Computed values

Crystal  Symmetry  Method  Result
rhombohedral Sc<sub>8</sub>CS<sub>4</sub>  #166  r2SCAN  intraband plasma frequency 1.52 eV; square root of the mean-square Fermi velocity 2.05 ×10⁵ m/s; λ × ρ<sub>0</sub> 49.1 ×10⁻¹⁶ Ω m²; lowest Drude plasma frequency 1.42 eV; largest intraband plasma frequency 1.68 eV; figure of merit ρλ along the optimal transport axis 39.6 ×10⁻¹⁶ Ω m²
cubic Al<sub>2</sub>IrTa<sub>3</sub>C  #227  r2SCAN  C 2p orbital occupancy per atom 3.3; DOS-weighted average of E − E<sub>F</sub> over occupied C 2p states -4.94 eV
Sr2AgSn2  C2/m  r2SCAN  elastic stiffness constant C<sub>46</sub> 3.0 GPa
Sc2Zn3In3  Pmmm  r2SCAN  optical dielectric constant (real part, 633 nm) -0.33; ε″(633 nm) 31